Compound	Space group	Theory	Enthalpy of formation [eV/atom]
tetragonal Hf3CrPt12	P4/mmm	r²SCAN	-0.9
monoclinic Mg3In3Ga2	C2/m	r²SCAN	-0.1
CaSc4Au5	P4/mmm	r²SCAN	-0.9
monoclinic K3TmY2S6	C2/m	r²SCAN+rVV10	-2.2
monoclinic NaUGeO5	C2/c	r²SCAN+U	-2.7
Ca6Sb3As	P21/c	r²SCAN+rVV10	-1.2
monoclinic Ba6PtIn2	P2_1/c	r²SCAN	-0.5
tetragonal SrIrPdGaSn	P4/nmm	r²SCAN	-0.6
tetragonal K3O(NO2)	I4cm	r²SCAN	-1.1
triclinic NBrCl	P-1	r²SCAN+rVV10	-0.1
tetragonal Pt9AgGa2	P4/mmm	r²SCAN	-0.3
K3CePu2S6	C2/m	r²SCAN+rVV10	-2.0
trigonal KMgCoH6	P312	r²SCAN	-0.3
rhombohedral Li2PtAl2	R-3m	r²SCAN	-0.7
monoclinic Ti3Rh6Al	P2_1/m	r²SCAN	-0.8
orthorhombic CsMgAlH6	Imma	r²SCAN	-0.3
tetragonal Y2ScSi2	P4/mbm	r²SCAN	-0.8
tetragonal Mg2ZrAl	P4/mmm	r²SCAN	-0.2
Ba2AlAmO5	P21	r²SCAN	-3.1
orthorhombic V6MnRu	Amm2	r²SCAN	-0.2
monoclinic BaCu2F7	C2/c	r²SCAN	-2.6
triclinic C24H20Cl2O2	P-1	r²SCAN+rVV10	-0.1
orthorhombic BaSrCdAsP	Cmc2_1	r²SCAN+rVV10	-1.1
Pt2Zn3In2	P63/mmc	r²SCAN	-0.5
orthorhombic NiCu2Al3	Cmmm	r²SCAN	-0.4
hexagonal Ba6Sr2Ag	P-6m2	r²SCAN	0.0
orthorhombic Ac3AgHg2	Cmmm	r²SCAN	-0.5
orthorhombic Sr2CaPt	Pnma	r²SCAN	-0.6
hexagonal Ba2Pd12Si7	P-6	r²SCAN	-0.7
tetragonal MgNi15Al4	P4/mmm	r²SCAN	-0.3
rhombohedral Ir2AuIn4	R-3m	r²SCAN	-0.2
orthorhombic Y3InSe2	Immm	r²SCAN+rVV10	-1.6